DFT results

intermetallic SrCu2GaSn (Imm2, No. 44) by r2SCAN → volume 20.4 Å³ per atom
calcium rhodium gallium silicide (CaRh2GaSi) (I4mm, No. 107) by HSE06 → density of states within about 0.2 eV of the Fermi level 0.313 states/eV per atom, shear modulus (Hill average) 59.93 GPa, Young's modulus (Hill average) 152.7 GPa, elastic constant C11 196.1 GPa, elastic constant C12 89.35 GPa, elastic constant C13 73.94 GPa
gallium aluminum antimonide (Ga2AlSb3) (C222, No. 21) by PBEsol → lowest optical phonon at the zone centre (negative if imaginary) 51.20 cm⁻¹, mean lattice thermal conductivity at 300 K 27.72 W/(m K), mean lattice thermal conductivity at 300 K with a single isotope of each element 28.30 W/(m K)
platinum boride (Pt3B2) (R-3c, No. 167) by r2SCAN → phonon-limited resistivity at 300 K 9.8 μΩ cm
L10 CoPt (P4/mmm), -1% uniaxial strain along [001] by PBEsol+DMFT → largest lasting moment of a d shell in the paramagnet 1.384 μB, largest instantaneous moment of a d shell 1.840 μB, mass enhancement of the quasiparticles 3.206
intermetallic MoRu2Ni (P-6m2, No. 187), pressurized to 6 GPa by HSEsol → volume 12.7 Å³ per atom
Cs2Al2Sb2S (C2/m, No. 12) by PET-OMAD-S (machine-learned potential) (remark: without LO-TO splitting) → highest zone-center phonon 393 cm⁻¹
Cd6Ga2N (Fm-3m), on the lattice of Mg6Ga2N by r2SCAN-L → calculated band gap 0.00 eV
Mg2SeTe (R-3m), -0.8% biaxial strain in the (0001) plane by WC → volume 23.2 Å³ per atom
indium gallium aluminum nitride (InGa3Al4N8) (R3m, No. 160) by HSE06 → formation energy -0.89 eV per atom
NiCu3Al2 (Cmmm) by EAM (force field) (remark: doubtful: it relaxed to a cell whose proportions differ from the given one's by over 8%; without LO-TO splitting) → highest zone-center phonon 284 cm⁻¹
tin lead indium iodide (SnPbInI7) (Cm, No. 8) by r2SCAN → volume 40.3 Å³ per atom